Calculated properties

HCOOH(ads) → COOH(ads) + H(ads) on acetylacetonate-covered Rh(111) (1.9 ligands/nm²), 1.57 nm² cell, acac: acetylacetonate | r²SCAN+rVV10//rev-vdW-DF2 (remark: the same calculation in rev-vdW-DF2 missed its lab check on clean surfaces' barriers; any barrier to entering the layer is left out; the slab's lower magnetic state isn't used) | apparent activation barrier, referenced to the gas-phase reactant: -0.72 eV
(CH3)3CNH2* → CH3C(CH2)(CH3)NH2* + H* on Mo(110), 1.1 C6H5CH3 per nm² precoverage, supercell area of 1.75 nm² | r²SCAN+rVV10//rev-vdW-DF2 (remark: the same calculation in rev-vdW-DF2 missed its lab check on clean surfaces' barriers; any barrier to entering the layer is left out) | apparent activation barrier, referenced to the gas-phase reactant: -0.61 eV
reaction Ru(C2H5)Cp(CO)2* → Ru(cyclo[CCHCHCHCH])(C2H5)(CO)2* + H* on Ru(10-15) precovered with 8.9 O per nm², supercell area of 1.69 nm² | rev-vdW-DF2 (remark: this method missed its lab check on clean surfaces' barriers; the layer has a lower arrangement that the search missed; the layer rearranges into a higher form than its reference, and a lower one may exist; the search may have missed a lower arrangement of the layer) | apparent activation barrier, referenced to the gas-phase reactant: -1.24 eV